DFT results

ordered SnS₀.₅Se₁.₅ (P3m1, no. 156), neutral tin-on-sulfur antisite (SnS) (site 1 of 2), 36-atom simulation cell
functional: r2SCAN+D3(BJ)
mean outward shift of the defect site's first shell of neighbours: 0.150 Å
largest shift of a host atom: 0.596 Å

Cd₅HgS₂Se₄ (P3, no. 143)
functional: PBEsol
shear modulus (Hill average): 15.43 GPa
Young's modulus (Hill average): 42.31 GPa
elastic constant C11: 76.10 GPa
elastic constant C12: 46.52 GPa

AgPd₆Pt (P4/mmm, no. 123), neutral palladium monovacancy (VPd) (next to 2 Ag, 8 Pd and 2 Pt), 32-atom simulation cell
functional: HSE06
density of states within about 0.4 eV of the Fermi level: 0.971 states/eV per atom

Al₂C₃Ti₄W (R3m, no. 160), neutral tungsten-on-aluminum antisite (WAl) (next to 6 Al and 6 Ti), 40-atom simulation cell
functional: r2SCAN+SOC
density of states within about 0.4 eV of the Fermi level: 0.411 states/eV per atom

Si₈Ti₅W₃ (Pmm2, no. 25), neutral silicon monovacancy (VSi) (site 3 of 4), 32 atoms per supercell, pure elements as reference
functional: MACE-MPA-0 (machine-learned potential)
formation energy: 1.5 eV

Co₃PdSi₄Zr₂ (C222, no. 21)
functional: MS-B86bl
density of states within about 0.4 eV of the Fermi level: 0.534 states/eV per atom
energy of mixing from Co2ZrSi2 and Pd2ZrSi2 in the I4/mmm structure: 29.22 meV/atom

In3Se2S (C2/m), neutral S-on-Se antisite (site 2 of 2), 36-atom cell, from the pure elements
functional: mBEEF
remark: doubtful: it includes the strain energy of another functional's geometry
formation energy: -0.2 eV

Al₂IrMg₄Pt(112̄0) surface (P6̄m2, no. 187), 10.8 Å slab
functional: rev-vdW-DF2
remark: doubtful: it includes the strain energy of another functional's geometry
surface energy: 1.4 J/m²

GeNb₂Si₅Ti (C2, no. 5)
functional: HSE03
density of states within about 0.4 eV of the Fermi level: 0.241 states/eV per atom
energy of mixing from TiNb2Ge6 and TiNb2Si6 in the C222 structure: 10.18 meV/atom

MgAs4 (P21/c)
functional: GW (G₀W₀@r2SCAN)
computed band gap: 0.7 eV

Sc8BiSbTe6 (Fmm2)
functional: AM05
computed band gap: 0.0 eV

Se₄SiY₅(100) surface (I4/m, no. 87), 13.6 Å slab
functional: PBEsol
remark: doubtful
density of states within about 0.2 eV of the Fermi level: 0.484 states/eV per atom